Computed values

We ran GGA-PBEsol on BeZnCdTe3 (Cc) and found that its mass density is 5.727 g/cm3, its average nearest-neighbour interatomic distance is 2.525 Å, its unit-cell parameter a is 7.365 Å, its b-axis length is 12.90 Å, its lattice parameter c is 7.319 Å and its angle β between the conventional lattice vectors a and c is 108.2 deg.
We ran GGA-PBEsol on VFe5 (Cmmm) and found that its mass density is 8.759 g/cm3, its average nearest-neighbour interatomic distance is 2.384 Å, its unit-cell parameter a is 3.444 Å, its b-axis length is 10.52 Å, its lattice parameter c is 3.454 Å and its average distance from the Fe site to its 12 nearest neighbors is 2.447 Å.
We ran r²SCAN on Sr3STe2 (P-3m1) and found that its mass density is 4.458 g/cm3, its average nearest-neighbour interatomic distance is 3.214 Å, its unit-cell parameter a is 4.578 Å, its lattice parameter c is 11.29 Å and its average distance from the Sr site to its 6 nearest neighbors is 3.247 Å.
We ran r²SCAN on SiAsN (P213) and found that its mass density is 5.346 g/cm3, its average nearest-neighbour interatomic distance is 1.963 Å, its unit-cell parameter a is 5.258 Å, its average N nearest-neighbor distance is 1.912 Å and its average As nearest-neighbor distance is 1.912 Å.
We ran r2SCAN+D3(BJ) on Sn3S2Se4 (P3m1) and found that its mass density is 5.396 g/cm3, its average nearest-neighbour interatomic distance is 2.655 Å, its unit-cell parameter a is 3.770 Å, its lattice parameter c is 18.41 Å and its average distance from the Sn site to its 6 nearest neighbors is 2.665 Å.
When Ca2PoTe (P4/mmm) is calculated with r²SCAN, the mass density is 5.134 g/cm3, the average nearest-neighbour interatomic distance is 3.230 Å, the average distance from Po to its 6 nearest neighbors is 3.230 Å and the average distance from Te to its 6 nearest neighbors is 3.230 Å.
We ran r²SCAN on ZnCd2S2Se (Imm2) and found that its mass density is 4.912 g/cm3, its average nearest-neighbour interatomic distance is 2.473 Å, its unit-cell parameter a is 4.065 Å, its b-axis length is 4.101 Å, its lattice parameter c is 17.57 Å and its average distance from the Zn site to its 4 nearest neighbors is 2.420 Å.
We ran r²SCAN on ZnAl2O4 spinel (-2% (110) biaxial strain) and found that its mass density is 4.742 g/cm3, its average nearest-neighbour interatomic distance is 1.893 Å, its shortest Al–neighbor distance in the first coordination shell is 1.884 Å, its longest Al–neighbour distance in the first coordination sphere is 1.911 Å and its relative change in the (110) interplanar spacing is 1.411 %. In experiments on unstrained ZnAl2O4 (gahnite, Fd-3m), the density is 4.55 g/cm³ (specific gravity of mineral).
When GaPV2O8 (C2/m) is calculated with r²SCAN, the mass density is 4.202 g/cm3, the average nearest-neighbour interatomic distance is 1.711 Å, the unit-cell parameter a is 8.294 Å, the b-axis length is 5.465 Å, the lattice parameter c is 5.766 Å and the angle β between the conventional lattice vectors a and c is 91.50 deg.
We ran HSE on ZnAsP (C2) and found that its mass density is 4.705 g/cm3, its average nearest-neighbour interatomic distance is 2.358 Å and its average distance from Zn to its 4 nearest neighbors is 2.514 Å.
We ran HSE on Pb6S2TeSe3 (Amm2) and found that its mass density is 7.819 g/cm3, its average nearest-neighbour interatomic distance is 2.941 Å, its unit-cell parameter a is 6.179 Å, its b-axis length is 6.180 Å, its lattice parameter c is 18.60 Å and its average distance from Se to its 6 nearest neighbors is 3.107 Å.
We ran r²SCAN on AlAu (P-3m1) (periodic 2/2 multilayer) and found that its mass density is 11.01 g/cm3, its average nearest-neighbour interatomic distance is 2.626 Å, its unit-cell parameter a is 3.029 Å, its lattice parameter c is 8.503 Å, its average distance from Al to its 12 nearest neighbors is 2.866 Å and its average distance from Au to its 12 nearest neighbors is 2.918 Å. Experimentally, AlAu (distorted MnP (B31) type, P21/m) has a density of 11 g/cm³ (X-ray density, Guinier X-ray diffraction).